Relaxed structures from a DFT study of the aqueous cleavage of the Si-O bond of SiF-O at a corner of the cube Si8O12, whose other corners bear H (a cluster model of SiO2) by water (helped by H3PO4); 3 further explicit waters

They can include metastable forms and fragments. Learned potentials proposed many of the starting structures.

The reactants' complex (1 F, 18 H, 20 O, 1 P and 8 Si atoms, singlet), relaxed in B3LYP-D4 in a continuum of water:
48
pbc="F F F"
F -2.937 1.491 1.448
Si -1.497 0.851 1.667
O -1.293 0.667 3.26
Si -0.333 0.231 4.513
O 1.049 1.089 4.434
Si 2.403 1.468 3.606
O 3.234 0.101 3.291
Si 3.332 -1.345 2.542
O 2.139 -2.307 3.099
Si 0.577 -2.587 3.468
O 0.012 -1.356 4.379
O -0.293 -2.661 2.089
Si -0.63 -1.968 0.651
O 0.766 -1.604 -0.095
Si 2.114 -0.706 -0.263
O 3.145 -1.13 0.935
O 1.776 0.881 -0.106
Si 1.199 2.126 0.768
O 1.982 2.174 2.199
O -0.39 1.859 1.07
O -1.455 -0.58 0.927
O -2.225 -0.555 -5.278
O -0.308 0.085 -2.396
P -1.155 1.402 -2.554
O -0.198 2.557 -2.129
O -1.393 1.614 -4.099
O -2.407 1.417 -1.751
O 2.217 2.465 -3.054
O -1.816 -1.987 -2.955
O -3.756 -0.936 -1.425
H -1.02 0.493 5.773
H 3.225 2.38 4.397
H 4.63 -1.955 2.811
H 0.451 -3.843 4.203
H -1.434 -2.875 -0.156
H 2.737 -0.959 -1.558
H 1.384 3.393 0.077
H -2.138 -1.21 -4.545
H -3.168 -0.546 -5.504
H 2.622 3.343 -3.145
H 0.742 2.54 -2.515
H -1.758 0.801 -4.59
H 2.763 2.006 -2.394
H -0.811 -0.768 -2.59
H -1.553 -2.896 -2.75
H -2.595 -1.768 -2.374
H -4.605 -0.847 -1.884
H -3.328 -0.047 -1.499

The products' complex (1 F, 18 H, 20 O, 1 P and 8 Si atoms, singlet), relaxed in B3LYP-D4 in a continuum of water:
48
pbc="F F F"
F 0.029 0.415 -3.29
Si 0.752 0.049 -1.901
O -0.388 -0.4 -0.865
Si -1.46 -1.306 -0.037
O -1.221 -2.871 -0.43
Si -0.15 -4.091 -0.59
O 0.499 -4.425 0.868
Si 1.3 -3.913 2.194
O 0.478 -2.683 2.876
Si -0.138 -1.174 2.798
O -1.185 -1.092 1.55
O 1.072 -0.113 2.568
Si 2.537 0.344 2.017
O 3.185 -0.843 1.11
Si 3.657 -2.373 0.82
O 2.778 -3.386 1.748
O 3.379 -2.7 -0.753
Si 2.31 -2.682 -1.98
O 1.035 -3.623 -1.609
O 1.789 -1.145 -2.193
O 2.387 1.62 1.008
O -3.391 1.988 -0.654
O -0.135 3.557 -0.909
P -0.48 3.545 0.636
O -1.341 2.264 0.911
O -1.352 4.823 0.831
O 0.713 3.557 1.526
O -3.616 4.71 -0.371
O -2.86 1.047 -3.128
O 1.472 1.424 -1.452
H -2.829 -0.924 -0.362
H -0.821 -5.274 -1.119
H 1.433 -5.011 3.146
H -0.845 -0.864 4.039
H 3.399 0.654 3.163
H 5.078 -2.555 1.107
H 2.95 -3.156 -3.203
H -4.086 1.422 -0.284
H -3.183 1.616 -1.553
H 0.453 2.812 -1.201
H -2.138 2.118 0.297
H -2.256 4.832 0.339
H -3.613 5.158 -1.232
H -3.656 3.743 -0.575
H -3.329 0.214 -3.294
H -1.923 0.837 -3.283
H 1.921 1.467 -0.556
H 1.792 2.39 1.271

An intermediate (1 F, 18 H, 20 O, 1 P and 8 Si atoms, singlet), relaxed in B3LYP-D4 in a continuum of water:
48
pbc="F F F"
F -0.25 0.693 -2.45
Si 0.434 0.616 -0.838
O -0.959 -0.125 -0.317
Si -1.652 -1.403 0.377
O -1.311 -2.747 -0.496
Si -0.181 -3.674 -1.215
O 0.69 -4.442 -0.067
Si 1.512 -4.391 1.341
O 0.635 -3.572 2.445
Si 0.087 -2.104 2.913
O -1.096 -1.633 1.897
O 1.319 -1.038 2.849
Si 2.158 -0.064 1.822
O 3.279 -0.979 1.065
Si 3.716 -2.386 0.373
O 2.928 -3.616 1.103
O 3.298 -2.356 -1.207
Si 2.089 -1.705 -2.107
O 0.816 -2.733 -2.098
O 1.675 -0.313 -1.405
O 1.091 0.629 0.823
O -0.744 3.974 -2.605
O -1.749 3.811 3.133
P -1.404 2.971 1.847
O -0.252 3.735 1.116
O -2.647 2.808 1.045
O -0.806 1.617 2.369
O -2.918 0.839 -2.674
O -2.939 3.078 -1.478
O 0.535 2.288 -0.834
H -3.102 -1.219 0.429
H -0.827 -4.658 -2.081
H 1.763 -5.749 1.818
H -0.431 -2.191 4.276
H 2.854 0.949 2.621
H 5.158 -2.587 0.5
H 2.556 -1.533 -3.482
H -0.772 3.87 -3.57
H -0.483 4.896 -2.449
H -1.029 3.912 3.782
H 0.148 3.203 0.334
H -2.791 2.968 -0.47
H -3.391 0.119 -2.229
H -1.959 0.626 -2.592
H -2.117 3.505 -1.878
H -3.001 2.141 -1.916
H 0.153 2.752 -1.611
H -0.082 1.221 1.787
